Calculated properties

Calculations on La2FeRhGe4 (Amm2) with vdW-DF2 (remark: doubtful: it includes the strain energy of another functional's geometry) yield a heat of formation of -0.4 eV atom⁻¹.